Task: estimate the r2SCAN result for intermetallic Ni₄AuCuSn₂ (space group R3̄m).
Answer: lattice constant a 4.249 Å and lattice constant c 21.05 Å